DFT results

formula & system & method & remark & substitution energy [eV] \\
\hline
two-layer pseudowollastonite (calcium metasilicate) & $\mathrm{Se_{Si}}$ defect (site 1 of 2), site fraction 1/6 & DFT-HSE06 & doubtful: two programs disagree under PBEsol & 8.59 \\